First-principles data

Q: What does PBEsol give for rubidium pentafluoroantimonate(III) [Cmcm]?
A: The ΔE_f is -2.6 eV/atom.

Task: estimate the optPBE-vdW result for MgHg4O5 [I4/m].
Answer: ΔE_f -0.8 eV/atom

Task: estimate the r2SCAN result for Cu4Al4S4Te3Se [Pm].
Answer: ΔE_f -0.6 eV/atom

Task: estimate the PET-OMAD-S+D3(BJ) (machine-learned potential) result for ZrS2Br2 [P-1].
Answer: ΔE_f -1.4 eV/atom

Task: estimate the PBEsol result for LaAl3S6 [R3].
Answer: ΔE_f -1.3 eV/atom

Task: estimate the PBEsol result for Mg4SbAsN [Cmcm].
Answer: ΔE_f -0.6 eV/atom

Task: estimate the PET-OMAD-S (machine-learned potential) result for barium triselenide [Cmcm].
Answer: ΔE_f -1.0 eV/atom

Q: What does PBEsol give for Hf2SnSiO8 [Imm2]?
A: The ΔE_f is -2.8 eV/atom.

Task: estimate the PET-OMat-S (machine-learned potential) result for Ca4Fe4P4CN3 [I4mm].
Answer: ΔE_f -0.8 eV/atom

Q: What does PBEsol give for MgHf4In5 [P4/mmm]?
A: The ΔE_f is -0.2 eV/atom.

Q: What does HSE06 give for Cu6BiAsS8 [F-43m] (remark: doubtful: it includes the strain energy of another functional's geometry)?
A: The ΔE_f is -0.2 eV/atom.

Task: estimate the PBEsol result for ZrTaSi2C4 [P1].
Answer: ΔE_f 0.0 eV/atom

Q: What does SevenNet-l3i5 (machine-learned potential) give for RbSeO4F [P-1]?
A: The ΔE_f is -0.9 eV/atom.

Task: estimate the PET-MAD-S 1.6 (machine-learned potential) result for BaY3Ru [Pmma].
Answer: ΔE_f -0.2 eV/atom

Q: What does HSE06 give for YSc2Hf3C3N3 [Cm] (remark: doubtful: it includes the strain energy of another functional's geometry)?
A: The ΔE_f is -1.5 eV/atom.

Q: What does optB86b-vdW give for SrPb2B3P3O15 [C2] (remark: doubtful: it includes the strain energy of another functional's geometry)?
A: The ΔE_f is -2.5 eV/atom.